the bands' velocities (r2SCAN, with PBEsol's spin-orbit correction) run on hafnium monoboride (Cmcm, #63), spin-orbit: if heavy finished: ħω_p (r2SCAN, incl. any SOC correction) = 5.11 eV
the bands' velocities (r2SCAN, with PBEsol's spin-orbit correction) run on tungsten monophosphide (P42mc, #105) finished: ħω_p (r2SCAN, incl. any SOC correction) = 4.28 eV
the bands' velocities (r2SCAN, with PBEsol's spin-orbit correction) run on hafnium trialuminide (I4/mmm, #139), spin-orbit: if heavy finished: ħω_p (r2SCAN, incl. any SOC correction) = 4.46 eV
the bands' velocities (r2SCAN, with PBEsol's spin-orbit correction) run on magnesium hafnium aluminum boride Mg2HfAlB8 (P6/mmm, #191), spin-orbit: if heavy finished: ħω_p (r2SCAN, incl. any SOC correction) = 4.94 eV
the bands' velocities (r2SCAN, with PBEsol's spin-orbit correction) run on CsAu3In6 (R-3m), spin-orbit: if heavy finished: ħω_p (r2SCAN, incl. any SOC correction) = 4.13 eV
the bands' velocities (r2SCAN, with PBEsol's spin-orbit correction) run on sodium platinum iridium oxide NaPtIr2O6 (Cmmm, #65), spin-orbit: if heavy finished: ħω_p (r2SCAN, incl. any SOC correction) = 1.95 eV
the bands' velocities (r2SCAN, with PBEsol's spin-orbit correction) run on intermetallic Li3Pt4Al (Im-3m, #229), spin-orbit: if heavy finished: ħω_p (r2SCAN, incl. any SOC correction) = 6.55 eV
the bands' velocities (r2SCAN, with PBEsol's spin-orbit correction) run on intermetallic TaW (Pm-3m, #221), spin-orbit: if heavy finished: ħω_p (r2SCAN, incl. any SOC correction) = 7.86 eV
the bands' velocities (r2SCAN, with PBEsol's spin-orbit correction) run on Hf3BeBN2 (R3m), spin-orbit: if heavy finished: ħω_p (r2SCAN, incl. any SOC correction) = 5.10 eV
the bands' velocities (r2SCAN, with PBEsol's spin-orbit correction) run on intermetallic Mg2HfZr2 (I4/mmm, #139) finished: ħω_p (r2SCAN, incl. any SOC correction) = 3.74 eV
the bands' velocities (r2SCAN, with PBEsol's spin-orbit correction) run on magnesium hafnium nitride Mg2HfN2 (R-3m, #166), spin-orbit: if heavy finished: ħω_p (r2SCAN, incl. any SOC correction) = 3.57 eV
the bands' velocities (r2SCAN, with PBEsol's spin-orbit correction) run on magnesium tantalum aluminum boride Mg2TaAlB8 (P6/mmm, #191), spin-orbit: if heavy finished: ħω_p (r2SCAN, incl. any SOC correction) = 5.04 eV
the bands' velocities (r2SCAN, with PBEsol's spin-orbit correction) run on intermetallic TaMo3 (Immm, #71), spin-orbit: if heavy finished: ħω_p (r2SCAN, incl. any SOC correction) = 6.96 eV
the bands' velocities (r2SCAN, with PBEsol's spin-orbit correction) run on Ni2SnAs (Pmmn), spin-orbit: if heavy finished: ħω_p (r2SCAN, incl. any SOC correction) = 5.60 eV
the bands' velocities (r2SCAN, with PBEsol's spin-orbit correction) run on PdPtCd2 (P4/mmm), spin-orbit: if heavy finished: ħω_p (r2SCAN, incl. any SOC correction) = 6.82 eV
the bands' velocities (r2SCAN, with PBEsol's spin-orbit correction) run on In2SbTe (R-3m), spin-orbit: if heavy finished: ħω_p (r2SCAN, incl. any SOC correction) = 5.46 eV